Calculated properties

[DFT-PBEsol] Sc3Pt2Au [P4/mmm], neutral Sc vacancy (8-fold site), 24-atom cell, from the pure elements (remark: doubtful): formation energy = 2.90 eV
[DFT-HSE06] monoclinic NbTe4 [C2/c], Hf-on-Nb substitution, substituted fraction x = 1/6: calculated gap between filled and empty levels = 0.000 eV
[r²SCAN+D3(BJ)] rhombohedral Ta2W2O11 [R-3m], vanadium-on-Ta substitution, substituted fraction x = 1/4: lattice constant a = 5.580 Å, lattice constant c = 25.07 Å, mean distance from the doped site to its 6 nearest neighbours = 1.867 Å, change in volume per atom = -2.684 %
[DFT-PBEsol] tetragonal YNb2Pd9 [P4/mmm], W-on-Nb substitution, substituted fraction x = 1/8: substitution energy = 1.98 eV
[r²SCAN+D3(BJ)] monoclinic HgO [C2/c] (remark: doubtful): hole mass (harmonic mean over directions) = 1.081 m_e
[DFT-PBEsol] orthorhombic CoNi2 [Immm]: magnetic moment = 0.98 μB per atom
[r²SCAN+D3(BJ)] triclinic Sn3Ge2Se10 [P-1], neutral native Sn interstitial, supercell of 30 atoms: largest shift of a host atom = 0.377 Å
[DFT-PBEsol] LaIrPdGa2 [P4/nmm], (100) surface, 8.5 Å film: density of states within about 0.2 eV of the Fermi level = 0.662 states/eV per atom
[DFT-HSE06] monoclinic Pb7S2Se2Te3 [C2/m], neutral Li at an interstitial site, supercell of 42 atoms (remark: doubtful): net spin moment of the cell = 0.000 μB, largest spin moment on one atom = 0.000 μB
[DFT-r2SCAN] orthorhombic GaAlS3 [Pnma], neutral Al antisite on the Ga site, 40-atom supercell, referenced to the pure elements: formation energy = -1.09 eV
[SevenNet-l3i5 (machine-learned potential)] monoclinic Cu2CdIn2Se5 [Cm] (remark: without LO-TO splitting): highest zone-center phonon = 209 cm⁻¹
[DFT-HSE06] trigonal InAl5P3Sb3 [P3m1], Zn-on-In substitution, substituted fraction x = 1/4 (remark: doubtful): net spin moment of the cell = 0.000 μB, largest spin moment on one atom = 0.000 μB
[DFT-r2SCAN] orthorhombic CdHg2Te3 [Pmm2], neutral Hg vacancy (site 3 of 3), 24-atom supercell, referenced to the pure elements (remark: doubtful): formation energy = 1.82 eV
[DFT-PBEsol] rhombohedral Zn2In3AlO8 [R-3m], Sn-on-In substitution, substituted fraction x = 1/6: substitution energy = 0.63 eV
[r²SCAN+SOC] tetragonal BaAuIn2Ge(100) [I4mm], d_slab = 4.7 Å: work function = 3.62 eV
[DFT-r2SCAN] monoclinic VSn3S6Se2 [Cm], neutral Se antisite on the Sn site (next to 4 S and 2 Se), 24-atom supercell, referenced to the pure elements: formation energy = 1.98 eV
[MS0] monoclinic MgCu5 [C2/m]: density of states within about 0.2 eV of the Fermi level = 0.311 states/eV per atom
[HSEsol] monoclinic HfSn3S2Se6 [P2/m]: calculated widest gap near the Fermi level = 0.252 eV, calculated gap between filled and empty levels = 0.252 eV
[r²SCAN+rVV10] rhombohedral Sc3GaO6 [R-3], Pb-on-Sc substitution, substituted fraction x = 1/12: net spin moment of the cell = 1 μB, largest spin moment on one atom = 0.195 μB
[DFT-HSE06] orthorhombic In5P4Sb [Imm2]: calculated smallest direct gap = 0.675 eV
[HISS] tetragonal TiMnTe8 [P422] (remark: doubtful: it relaxed to a cell whose proportions differ from the given one's by over 8%): density of states within about 0.4 eV of the Fermi level = 0.279 states/eV per atom, spin polarisation near the Fermi level = 18.63 %, largest spin moment on one atom = 4.648 μB
[DFT-PBEsol] CaBiO2I [Cmcm]: electron effective mass = 0.60 electron masses
[DFT-r2SCAN] orthorhombic WMoC2 [Imm2], Se-on-C substitution (next to 4 Mo and 2 W), substituted fraction x = 1/16: density of states within about 0.4 eV of the Fermi level = 0.171 states/eV per atom
[DFT-HSE06] orthorhombic ScGaAlP3 [C222]: mean distance from Sc to its 4 nearest neighbours = 2.538 Å
[DFT-r2SCAN] monoclinic In5Ga2Te5Se2 [Cm], Bi-on-In substitution (site 4 of 5), substituted fraction x = 1/15: density of states within about 0.4 eV of the Fermi level = 0.394 states/eV per atom
[DFT-r2SCAN] monoclinic MgZn2S2Se [Cm], Ag-on-Mg substitution, substituted fraction x = 1/6 (remark: doubtful: the moment doesn't fit the electron count, so bands are partly filled on this k-mesh): net spin moment of the cell = 0.890 μB, largest spin moment on one atom = 0.177 μB
[DFT-PBEsol] trigonal Co2Pt3Ni(0001) [P-3m1], d_slab = 12.9 Å: density of states within about 0.2 eV of the Fermi level = 1.156 states/eV per atom, largest spin moment on one atom = 1.965 μB
[HSE12s] tetragonal HfCu2Si2 [I4/mmm], Pb-on-Si substitution, substituted fraction x = 1/10: density of states within about 0.4 eV of the Fermi level = 0.251 states/eV per atom
[HSEsol] orthorhombic GeSi5 [Pmn21]: calculated smallest direct gap = 1.140 eV
[DFT-r2SCAN] orthorhombic BaSr2Au3In9 [Fmm2]: density of states within about 0.4 eV of the Fermi level = 0.383 states/eV per atom, energy of mixing from BaAuIn3 and SrAuIn3 in the I4mm structure = 2.580 meV/atom
[LDA (VWN)] rhombohedral Ti2CSb [R-3m]: density of states within about 0.2 eV of the Fermi level = 0.867 states/eV per atom, mean Fermi velocity = 3.683 10⁵ m/s
[DFT-r2SCAN] hexagonal Mn4NiAuN2 [P-6m2]: density of states within about 0.4 eV of the Fermi level = 0.557 states/eV per atom, spin polarisation near the Fermi level = -13.28 %, largest spin moment on one atom = 3.055 μB